Within AM05, HfZr2Zn3 (space group P4/mmm) is found to have a DOS within ~0.2 eV of E$_F$ of 0.253 states/eV per atom. the PtIr$_2$ (0001) surface (space group P$\bar{3}$m1) (6.7 Å film) was studied in r2SCAN, where its DOS within ~0.2 eV of E$_F$ equals 1.558 states/eV per atom. Within r2SCAN+rVV10, a two-dimensional (2D) nanosheet of Mo$_2$WO$_8$ (space group P$\bar{3}$m1) (1 layer) is found to have a DOS within ~0.2 eV of E$_F$ of 0.248 states/eV per atom. Within r2SCAN, the Ni$_2$Ti$_3$ (110) surface (space group P4/mmm) (8.4 Å film) is found to have a DOS within ~0.2 eV of E$_F$ of 0.852 states/eV per atom. the Zn$_3$Pt (100) surface (space group I4/mmm) (9.5 Å film) was studied in PBEsol (remark: doubtful), where its DOS within ~0.2 eV of E$_F$ equals 0.247 states/eV per atom. GaY$_3$Si$_3$ (space group Imm2) was studied in r2SCAN+SOC, where its DOS within ~0.2 eV of E$_F$ equals 0.377 states/eV per atom. Within mTASK, a thin film exposing the (001) face of BiZrSc (about 8 Å thick (on the ordered crystal's own axes), with Li for the outermost Sc) is found to have a DOS within ~0.2 eV of E$_F$ of 0.816 states/eV per atom. the NiIrBaSi$_2$ (100) surface (space group I$\bar{4}$m2) (6.0 Å film) was studied in r2SCAN+rVV10, where its DOS within ~0.2 eV of E$_F$ equals 0.554 states/eV per atom. Zn$_2$CuY$_3$ (space group P4/mmm) was studied in WC, where its DOS within ~0.2 eV of E$_F$ equals 0.968 states/eV per atom. Within PBEsol, the Al$_4$Ir$_2$Mn (0001) surface (space group R$\bar{3}$m) (6.7 Å film) is found to have a DOS within ~0.2 eV of E$_F$ of 0.681 states/eV per atom, a spin polarisation of the electronic states near the Fermi level of -49.87 % and a maximum site-projected spin moment of 3.013 μ_B. Within PBEsol, the InPd$_2$Mg$_3$ (110) surface (space group P4/mmm) (8.7 Å film) is found to have a DOS within ~0.2 eV of E$_F$ of 0.478 states/eV per atom. Within WC, the (10-10) surface of SrAgCu2Sb2 (space group P-3m1) (11.4 Å film) is found to have a DOS within ~0.2 eV of E$_F$ of 0.466 states/eV per atom. Within BEEF-vdW, the CuDyAs$_2$ (100) surface (space group P4/nmm) (3.9 Å film) (remark: doubtful) is found to have a DOS within ~0.2 eV of E$_F$ of 1.344 states/eV per atom. Within HSE06, the Mn$_2$NbHf (110) surface (space group P4/mmm) (6.5 Å film) is found to have a DOS within ~0.2 eV of E$_F$ of 0.521 states/eV per atom, a spin polarisation of the electronic states near the Fermi level of -23.60 % and a maximum site-projected spin moment of 3.479 μ_B. Ga2Sn2Bi (space group I4/mmm) was studied in r2SCAN, where its DOS within ~0.2 eV of E$_F$ equals 0.558 states/eV per atom. Within HSE06, the Al$_2$Fe$_3$B$_2$ (110) surface (space group Cmmm) (11.4 Å film) is found to have a DOS within ~0.2 eV of E$_F$ of 0.195 states/eV per atom, a spin polarisation of the electronic states near the Fermi level of -2.51 % and a maximum site-projected spin moment of 2.759 μ_B. the Sc$_5$SiS$_5$ (100) surface (space group C2/m) (5.5 Å film) was studied in r2SCAN, where its DOS within ~0.2 eV of E$_F$ equals 0.263 states/eV per atom. Al$_5$Cu$_2$Ni$_2$Ru (space group P4/mmm) was studied in MS-PBEl, where its DOS within ~0.2 eV of E$_F$ equals 0.309 states/eV per atom. Within r2SCAN, the PdRu$_4$Ti$_5$ (101) surface (space group P4/mmm) (9.0 Å film) is found to have a DOS within ~0.2 eV of E$_F$ of 0.761 states/eV per atom. the In$_3$AuSr$_2$ (010) surface (space group Cm) (7.3 Å film) was studied in r2SCAN, where its DOS within ~0.2 eV of E$_F$ equals 0.669 states/eV per atom. Within r2SCAN+SOC, Al$_5$Zn$_2$Sr (space group Immm) is found to have a DOS within ~0.2 eV of E$_F$ of 0.227 states/eV per atom. the ordered Ba$_{0.5}$Sr$_{0.5}$ZnSn (11$\bar{2}$0) surface (space group P$\bar{3}$m1) (6.9 Å film) was studied in HSE06, where its DOS within ~0.2 eV of E$_F$ equals 0.278 states/eV per atom. the NiCo$_5$Mn$_6$ (001) surface (space group Immm) (6.0 Å film) was studied in r2SCAN+rVV10, where its DOS within ~0.2 eV of E$_F$ equals 0.545 states/eV per atom and its maximum site-projected spin moment equals 3.753 μ_B. the AgCaBa$_4$ (110) surface (space group P4/mmm) (8.7 Å film) was studied in HISS, where its DOS within ~0.2 eV of E$_F$ equals 1.176 states/eV per atom.